We ran HSE06 on r2SCAN geometries on an O atom (bonded to 2 In, 1 Ga and 1 Zn; 3.21 Å from the defect) at an O vacancy (charge 0; the missing O was bonded to 1 In, 1 Ga and 1 Zn; nearest metals In at 1.8 Å, Zn at 1.9 Å, Ga at 2.3 Å, In at 2.9 Å and In at 3.5 Å) in a-InGaZnO4 (remark: such values missed their lab check; a learned potential made the glass) and found that its ¹⁷O quadrupole coupling constant (C_Q) is -2.76 MHz.